Simulation summary

Formula, Symmetry, System, Method, Remark, Result
orthorhombic Bi2Ba, #63, -, LAK, -, "near-Fermi-level density of states (DOS, window half-width ≈ 0.2 eV) 0.322 states/eV per atom"
rhombohedral Ga2B3N4As, #160, +2.4% isotropic strain within the (0001) plane, PBE+D3(BJ), -, "near-Fermi-level density of states (DOS, window half-width ≈ 0.2 eV) 0.127 states/eV per atom; E(ε) − E(0) 16.22 meV per atom; average in-plane stress (σ_xx + σ_yy)/2 (tensile > 0) 10.77 GPa"
orthorhombic Nb3W2, #69, +1% isotropic strain within the (001) plane, PBE, -, "near-Fermi-level density of states (DOS, window half-width ≈ 0.2 eV) 0.764 states/eV per atom"
Sc2CuS3Se, P-6m2, -0.75% uniaxial strain along [11-20], PBE+D3(BJ), -, "near-Fermi-level density of states (DOS, window half-width ≈ 0.2 eV) 0.324 states/eV per atom; spin polarization ratio near the Fermi energy -43.55 %; largest local spin magnetic moment μ_spin 0.149 μB; E(ε) − E(0) 0.334 meV per atom; stress along the uniaxial loading direction (positive for tension) -0.658 GPa"
AgO, P42/mmc, +1.6% biaxial strain in the (001) plane, PBE, -, "near-Fermi-level density of states (DOS, window half-width ≈ 0.2 eV) 0.424 states/eV per atom; Fermi-surface average of v_F 3.696 10⁵ m/s; E(ε) − E(0) 2.478 meV per atom; average in-plane stress (σ_xx + σ_yy)/2 (tensile > 0) 1.625 GPa"
Ge3Si3C2, P3m1, -, LDA, -, "near-Fermi-level density of states (DOS, window half-width ≈ 0.2 eV) 0.219 states/eV per atom"
antiperovskite SnCo3C, -, ISPIN = 1, LDA, -, "near-Fermi-level density of states (DOS, window half-width ≈ 0.2 eV) 1.144 states/eV per atom; E − E(FM start) 2.76 meV per Co atom"
Zr2N, P42/mnm, -3% biaxial strain in the (001) plane, PBEsol, -, "near-Fermi-level density of states (DOS, window half-width ≈ 0.2 eV) 0.539 states/eV per atom; E(ε) − E(0) 36.36 meV per atom; average in-plane stress (σ_xx + σ_yy)/2 (tensile > 0) -12.55 GPa"
cubic AlCuPtRh, #216, at a pressure of 9 GPa, PBEsol, -, "near-Fermi-level density of states (DOS, window half-width ≈ 0.2 eV) 0.663 states/eV per atom; Fermi-surface average of v_F 4.093 10⁵ m/s"
tetragonal Al2Pt, #139, -2% isotropic strain within the (001) plane, PBEsol, -, "near-Fermi-level density of states (DOS, window half-width ≈ 0.2 eV) 0.229 states/eV per atom; Fermi-surface average of v_F 9.646 10⁵ m/s"
Ti3Pd3GeSi2, P-62m, -, r²SCAN, -, "near-Fermi-level density of states (DOS, window half-width ≈ 0.2 eV) 0.487 states/eV per atom"
monoclinic PtZrAs2Cl2, #10, -, LAK, doubtful, "near-Fermi-level density of states (DOS, window half-width ≈ 0.2 eV) 0.281 states/eV per atom"